First-principles data

When the aqueous cleavage of the Ga-P bond of GaCl2(H2O)-PH2 (a cluster model of GaP) by HBr (3 further explicit waters, etchant at 1 mol/L, its parts already together, a path on which the metal first binds the new group) is calculated with LC-ωPBE-D3(BJ)/SMD//B3LYP-D4 (remark: this method missed its lab check; the metal has fewer neighbors than in many solids, so may react far more easily than its film; the metal may hold too few waters; ωB97M-V's barriers on metals are below measured ones), the free energy of activation ΔG_act (25 °C, max. rise from reactants or any prior minimum) is 26.6 kJ mol⁻¹ and the log10 of the Eyring rate constant per bond (s⁻¹) at 25 °C and 1 M preassociated etchant is 8.1.

When a vacancy–lithium defect pair (V_Si–Li_i) in Si (total spin moment of 2 μB in the +1 charge state and 3 μB in the 0 charge state) is calculated with DD-r2SCAN (remark: the spin is unsure), the ΔQ in the one-dimensional configuration coordinate diagram (+1/0) is 1.61 amu^½ Å and the largest atomic displacement between the +1 and 0 charge states is 0.39 angstrom.

When a Zn atom (bonded to 6 O; 2.59 Å from the defect) at interstitial H (charge +1; as a hydroxyl; nearest metals Ga at 2.6 Å, In at 2.6 Å, Zn at 2.6 Å, Zn at 2.9 Å and Ga at 3.2 Å) in am-InGaZnO4 is calculated with HSE06 on r2SCAN geometries (remark: such values missed their lab check; a learned potential made the glass; includes a lasting rearrangement of the glass), the nuclear quadrupole coupling constant C_Q of ⁶⁷Zn is -14.5 MHz.

When the reaction O-H* + Ru(EtCp)2 → O-Ru(EtCp)* + EtCpH (Ru(EtCp)2 = bis(ethylcyclopentadienyl)ruthenium) at a full inhibitor layer of (3-aminopropyl)triethoxysilane (bound by APTES + H* → SiC7H18NO2* + C2H6O; 1.4 per nm²), less one molecule per cell, on a-SiO2 with a surface OH coverage of 4.1 per nm² (supercell area 1.45 nm², p_gas = 10 Pa) is calculated with transition-state theory on HSE06-D3(BJ)//r2SCAN+rVV10 (remark: not checked against measurements; one patch of a glass that a learned potential made; the slab has a lower form; with estimated vibrations), the Arrhenius Ea of the reaction from the adsorbed state at 250 °C is 2.57 eV, the log10 of the rate constant from the adsorbed state in s⁻¹ at 250 °C is -13.6, the log10 of the reverse rate constant in s⁻¹ at 250 °C is 4.6, the Arrhenius activation energy for product desorption into the gas phase at 250 °C is 1.30 eV, the common logarithm of k_des in s⁻¹ for the volatile product at 250 °C is 5.2 and the log10 of forward reaction events per site per second at 250 °C, disregarding the reverse reaction is -17.0.

When an oxygen divacancy (VO–VO) in m-HfO2 (charge +1, spin 1/2, on the O site with 4 Hf at a mean 2.20 Å and the O site with 3 Hf at a mean 2.08 Å, about C1 symmetry, nucleus: Hf with 6 O at 2.04 to 2.22 Å, 6.28 Å from the atom with the most spin) is calculated with DD-PBE0 on HSE06 geometries (remark: hardly checked against measurements for such a metal; the orbital term is left out, and may be large; the isotropic part lacks core polarization), the Hf-177 isotropic HFCC is 45.8 MHz and the ¹⁷⁷Hf anisotropic hyperfine parameter b (A∥ = a + 2b) is 4.74 MHz.

When interstitial C in the Rh(111) subsurface (1.8 × 10¹⁴ C atoms/cm², most stable position in the 2.15–4.3 Å depth range) is calculated with rev-vdW-DF2 (remark: this method missed its lab check on pure metals), the absorption energy (μ_C = E(CH4) − 2 E(H2), gas-phase references, exothermic negative) is 2.06 eV and the E_rel with respect to C_ads is 0.68 eV.

When a threefold-coordinated Ga atom with one dangling bond and three As neighbours, near the interface between Al2O3 and In0.5Ga0.5As(110) (In0.5Ga0.5As side, 1.1 Å from interface 1, i.e. the upper (110) face of In0.5Ga0.5As meeting Al2O3) is calculated with r2SCAN meta-GGA (remark: one site in one model; one charge is only metastable; the same calculation in HSE06 failed its lab check on Si and SiC), the defect transition level (+1/0) above EV of In0.5Ga0.5As is 0.73 eV.

When Ca/Ti co-doped zinc-blende AlN (8.33% Ca and 8.33% Ti, as fractions of cation sites) (relaxed lattice parameters and positions (zero stress), one Al40Ca4Ti4N48 SQS, no configurational averaging) is calculated with HSE06 on r2SCAN+rVV10 geometries (remark: not checked against measurements), the energy above the wurtzite phase is 54.8 meV per formula unit.

When the reaction Al(CH3CH(CH2)CH3)3* → Al(CH3CH(CH2)CH3)2* + CH3CH(CH2)CH3* on Al/Ni-terminated NiAl(110) precovered with 1.8 (Cp) per nm² (simulation cell of 1.64 nm² in the surface plane) is calculated with r2SCAN+rVV10//rev-vdW-DF2 (remark: the same calculation in rev-vdW-DF2 missed its lab check on clean surfaces' barriers; the saddle has no imaginary mode on a rigid slab; getting through the layer probably has a higher barrier), the transition-state energy referenced to the vapour-phase reactant is -0.60 eV.

When ClF3 adsorbed on bare RuAl(110) (coverage 1.00 per nm², reacted: split into Cl (on Al and Ru), F (on Al and Ru) and 2 × F (on Al), 3 Cl-F bonds opened) is calculated with r2SCAN+rVV10, the ΔEc,nl on adsorption (nonlocal dispersion term) is -0.33 eV.

When cyclo[C(C(CH2)(CH3))CH(O)CHC(CH2)CHCH]* → cyclo[C(C(CH2)2)CH(O)CHC(CH2)CHCH]* + H* on Ru(0001) is calculated with r2SCAN+rVV10//rev-vdW-DF2 (remark: not checked against measurements), the ΔE_rxn (species adsorbed separately) is -0.71 eV.

When an In atom (bonded to 5 O; to 6 O without the defect; 3.38 Å from the defect) at interstitial H (charge +1; as a hydroxyl; nearest metals In at 2.4 Å, In at 2.6 Å, In at 2.8 Å, In at 2.9 Å and In at 3.4 Å) in amorphous indium gallium zinc oxide with an atomic ratio of In:Ga:Zn = 3:1:2 is calculated with HSE06 on r2SCAN geometries (remark: such values missed their lab check, which had only other elements; a learned potential made the glass), the C_Q (e²qQ/h) of ¹¹⁵In is 216 MHz.

When SiH(NMe2)3 adsorbed on hydroxylated bixbyite Y2O3(111), with 3.1 bridging OH per nm² (coverage 0.52 per nm², intact) is calculated with r2SCAN+rVV10 (remark: not checked against measurements), the electronic adsorption energy ΔE_ads, exothermic negative is -1.30 eV.

When CH3C(CH2)(CH3)N adsorbed on Mo(110) is calculated with rev-vdW-DF2, the d_min(C–Mo), adsorbate C to surface Mo is 2.30 angstrom, the d_min(H–Mo), adsorbate H to surface Mo is 2.08 angstrom, the d_min(N–Mo), adsorbate N to surface Mo is 2.06 angstrom, the longest C–C bond in the adsorbed species is 1.56 angstrom and the length of the C–N bond in the adsorbed state is 1.49 angstrom.

When gaseous SnCl2(OH)2⁺ (doublet, cation of: dichlorodihydroxotin) is calculated with ωB97X-D3(BJ), the Sn Hirshfeld charge is 0.83 e, the Hirshfeld charge on each Cl atom is 0.01 e, the Hirshfeld charge per hydroxo ligand is 0.08 e, the Hirshfeld spin population on the Sn atom is 0.00, the Hirshfeld spin population per Cl atom is -0.01 and the integrated spin density per hydroxyl ligand (Hirshfeld partitioning) is 0.51.

When an O atom (bonded to 3 In and 1 Zn; 2.63 Å from the defect) at interstitial H (charge -1; as a hydroxyl; nearest metals Zn at 2.3 Å, In at 2.6 Å, In at 2.7 Å, In at 3.0 Å and In at 3.0 Å) in amorphous In-Ga-Zn oxide (In:Ga:Zn = 2:1:1) is calculated with r2SCAN meta-GGA (remark: such values missed their lab check; a learned potential made the glass; it may ionize in a larger cell; metals trap two of the electrons, and in HSE06 such forms are almost never as stable as charge +1), the NQCC C_Q for ¹⁷O is -2.03 MHz and the asymmetry parameter of the nuclear quadrupole interaction is 0.38.

When the activated complex in the gas-phase reaction between HCl and SiF(OSiH3)3 yielding HF and SiCl(OSiH3)3 (singlet path; second reactant: a molecular model of a fluoride; surface modeled: silica) is calculated with ωB97X-D3(BJ), the forming Si–Cl bond length is 2.44 angstrom and the Mayer bond order of the developing silicon–chlorine bond is 0.62.

We ran r2SCAN on r2SCAN+rVV10 geometries on an O atom (bonded to C) of intact adsorbed CO on clean AlN(10-10) (surface coverage 1.08 nm⁻²) (remark: less sure, as electrons probably drifted into a level that the hole pulls down) and found that its Bader atomic charge q(O) in the core-hole final state, hole charge counted is -0.65 e and its core-hole-induced increase in the adsorbate's Bader electron count (overestimates CT) is 0.68.

We ran harmonic transition-state theory on rev-vdW-DF2 on the reaction CH3N(CH2)CH2CN(CH3)CH3* → CH3N(CH)CH2CN(CH3)CH3* + H* on Ni(111) (remark: this method missed its lab check on barriers) and found that its log10 kf(200 °C) in s⁻¹ is 7.7, its log10 kf(300 °C) in s⁻¹ is 8.7, its log10 kf(400 °C) in s⁻¹ is 9.3 and its log10(k_rev/s⁻¹) at 300 °C, per site at unit coverages is 8.0.

We ran r2SCAN meta-GGA on LiRhAl2 [Fm-3m] (r2SCAN structure) and found that its average carrier speed at the Fermi level is 9.22 ×10⁵ m/s.

When the reaction Mo(C6H6)2 → C12H11Mo* + H* (by C-H scission) at a full inhibitor layer of acetylacetone (enol) (bound by Hacac → C5H7O2* + ½ H2; 2.7 per nm²), less one molecule per cell, on clean W(110) surface (supercell area 1.48 nm², p_gas = 10 Pa) is calculated with transition-state theory on r2SCAN+rVV10 (remark: not checked against measurements; a spectator ligand has slipped on or left its metal; a structure isn't fully relaxed; other bonds change too; with estimated vibrations), the lg(r_net / s⁻¹) per site, competing pathways excluded, T = 150 °C is 4.2, the lg(r_net / s⁻¹) per site, competing pathways excluded, T = 250 °C is 4.2 and the lg(r_net / s⁻¹) per site, competing pathways excluded, T = 350 °C is 4.1.

When Si dopant on the Hf site at the 180° (010) domain wall in orthorhombic Pca2_1 Hf0.5Zr0.5O2 (Pbca-like wall with tetragonal mode reversed and polar layers in registry, layered cation order along c, q = 0, defect at (0, 0, 0) in the nonpolar parent cell, one defect per 53 Å² of wall) is calculated with r2SCAN+rVV10 (remark: not checked against measurements), the binding energy between defect and domain wall, Eb > 0 for attraction is 0.012 eV and the energy difference between the two domains (absolute value) is 0.001 eV.

We ran HSE06 + Boltzmann transport with a constant mean free path on Zr5Sn3Si [P6_3/mcm, #193] (r2SCAN-relaxed structure) (remark: not checked against measurements) and found that its [ρ(B) − ρ(0)]/ρ(0) (orbital, B ⊥ J, mean of three axes, Bλ = 100 T nm) is 4.0 %, its [ρ(B) − ρ(0)]/ρ(0) (orbital, B ⊥ J, mean of three axes, Bλ = 1000 T nm) is 80 %, its orbital LMR at B × MFP = 100 T nm (mean of three axes) is 1.8 % and its orbital LMR at B × MFP = 1000 T nm (mean of three axes) is 23 %.

We ran RPBE//rev-vdW-DF2 on N-adsorbed δ-Ni2Si(100) (Ni termination, axis order b < a < c) (simulation cell of 1.05 nm² in the surface plane) (remark: not checked against measurements; the surface itself rearranges; may be far too high, as forms that rebuild the surface were set aside) and found that its average formation energy per adsorbed species at 7.6 per square nanometre, relative to N2 in the gas phase is 0.79 eV and its average formation energy per adsorbed species at 9.6 per square nanometre, relative to N2 in the gas phase is 0.93 eV.